First-principles data

BLYP gives a V$_\text{Ba}$[0] center (14-fold site) in tetragonal Ba$_3$Sr$_3$GaBiO$_2$ (space group P$\bar{4}$m2, No. 115) (30-atom host supercell, chemical potentials taken from the elemental phases) (remark: doubtful: it includes the strain energy of another functional's geometry) an E$_f$ of 0.13 eV.
PET-MAD-S 1.6 (machine-learned potential) gives trigonal InBP$_2$(11$\bar{2}$0) surface (space group P3m1, No. 156) (5.5 Å slab) a surface energy per unit area of 0.36 J/m^2.
DFT-PBEsol gives rock-salt InTe(110) surface (8.7 Å slab) an average nearest-neighbor distance ⟨d$_{NN}$⟩ of 2.978 Å, a slab thickness d between the centres of the outermost atoms of 7.106 Å and a minimum interatomic distance of 2.975 Å.
DFT-PBEsol predicts that the (111) surface of L12 PdAu3 (space group Pm-3m) (7.0 Å film) has a surface energy per unit area of 1.17 J/m^2.
DFT-PBEsol gives NiAs-type CrTe(11$\bar{2}$0) surface (6.1 Å slab) a density of states within about 0.4 eV of the Fermi energy of 0.596 states/eV per atom, a spin polarization near the Fermi level of 34.83 % and a largest atomic spin magnetic moment of 3.449 Bohr magnetons.
DFT (LDA) predicts that HfWO5 (space group Cc) (remark: doubtful) has a direction-averaged hole mass m$_h$ (harmonic mean) of 2.784 m0.
DFT-r2SCAN gives a sheet of α-SnS (1 monolayer) an electron affinity χ of 2.96 eV. When SnS (Pnma) is measured, the electron affinity is 3.65 eV (single crystal, 300 K, XPS and IPES).
HSE06@PBE predicts that the (11-20) surface of Al2O3 (space group R-3) (4.8 Å film) has an electron affinity χ of 3.14 eV. As measured, Al2O3 (amorphous) has an electron affinity of 3 eV.
DFT-PBE predicts that a neutral Sr vacancy in Sr6GaN5 (space group P63/mcm) (24-atom cell) has a calculated electronic gap between occupied and empty levels of 0.000 eV.
r2SCAN+rVV10 gives a sheet of alpha-TiBr$_3$ (1 monolayer) (remark: doubtful: the cells may be in different spin or electronic states, so their differences needn't come from the stated change) an electron affinity χ of 5.00 eV.
PBE+D3(BJ) gives a sheet of rhombohedral PbTiCl$_6$ (space group R3, No. 146) (1 monolayer) a cleavage energy of 0.19 J/m^2.
rVV10 gives α-Ga2O3 (space group R-3c) (remark: doubtful: it includes the strain energy of another functional's geometry) a formation energy per atom of -1.94 eV per atom. In the lab, Ga2O3 (C2/m) shows a formation enthalpy of -1080 kJ/mol, or -2.24 eV/atom (298 K).
DFT-PBE gives MnP-type NiGe(010) surface (5.2 Å slab) an average nearest-neighbor distance ⟨d$_{NN}$⟩ of 2.333 Å, a slab thickness d between the centres of the outermost atoms of 3.359 Å and a minimum interatomic distance of 2.330 Å.
DFT-PBEsol gives ScIn2AlN4 (space group P2/m) a mean nearest-neighbour (NN) distance of indium for a coordination number of 6 of 2.306 Å.
vdW-DF-cx predicts that a sheet of gamma-InSe (1 monolayer) has a cleavage energy of 0.30 J/m^2.
DFT-PBE predicts that La12AlGaAs2 (space group I4/mmm) has a density of states within about 0.4 eV of the Fermi energy of 1.203 states/eV per atom and an energy of mixing ΔE$_{mix}$ (reference states: La$_6$GaAs and La$_6$AlAs, both in space group P4/mmm) of 0.141 meV/atom.
DFT-PBEsol gives a N$_\text{O}$ center (site 2 of 8) in trigonal ordered Cd$_{0.5}$Zn$_{0.5}$O (space group P3m1, No. 156) (12.5% N doping) (remark: doubtful) a cell spin magnetic moment of 0.218 Bohr magnetons and a largest atomic spin magnetic moment of 0.051 Bohr magnetons.
PBE0@PBE gives tetragonal SnSi$_2$(100) surface (space group I$\bar{4}$m2, No. 119) (slab thickness 4.1 Å, H-passivated) an E$_{vac}$ − E$_{VBM}$ of 5.54 eV.
DFT-PBE gives MgZn4S5 (space group R3m) a unit cell dimension a of 3.882 Å, a c-axis length of 47.70 Å, a mass per unit volume of 3.571 g/cc, an average nearest-neighbor distance ⟨d$_{NN}$⟩ of 2.366 Å and a minimum interatomic distance of 2.356 Å.
DFT-PBE predicts that trigonal MgCd$_2$O$_3$(10$\bar{1}$0) surface (space group P$\bar{3}$m1, No. 164) (11.2 Å slab) has an average nearest-neighbor distance ⟨d$_{NN}$⟩ of 2.164 Å, a slab thickness d between the centres of the outermost atoms of 10.11 Å and a minimum interatomic distance of 1.977 Å.
WC gives cubic MnCoAlSi (space group F$\bar{4}$3m, No. 216) (remark: doubtful) a density of states within about 0.4 eV of the Fermi energy of 0.690 states/eV per atom.
HSEsol gives monoclinic ZrCl$_4$ (space group P2/c, No. 13) a calculated band gap E$_g$ of 4.80 eV.
DFT-HSE06 predicts that trigonal NaTiWO$_4$ (space group P3m1, No. 156) has a magnetization M of 0.12 μB per atom.
PET-OMat-S (machine-learned potential) predicts that ZnCd2Hg3S3Te3 (space group Cm) has a G$_{VRH}$ of 15.09 GPa, a Hill Young's modulus E$_H$ of 40.28 GPa, a highest Gamma-point phonon wavenumber of the calculated cell of 268.9 cm^-1, an energy of mixing ΔE$_{mix}$ (reference states: CdHgSTe and ZnHgSTe, both in space group R3m) of -0.338 meV/atom, a VRH Poisson's ratio of 0.335 and a polycrystalline longitudinal elastic wave velocity v$_l$ of 3.118 km s⁻¹.